{"formula": "monoclinic LaYO4(010) surface", "sg": "Cm", "case": "7.9 Å thick film", "xc": "r2SCAN", "specific surface energy [J/m²]": 1.12}